Hf5Ti12Pd6Cu2 (#139) | PBEsol | E_f: -0.35 eV/atom
Cd4TlBiAs4 (#10) | r2SCAN | E_f: -0.10 eV/atom
Mn2WO7 (P21) | r2SCAN+U+rVV10 | E_f: -1.95 eV/atom
ordered Sc1.5In1.5NO3F8 (#2) | r2SCAN | E_f: -2.73 eV/atom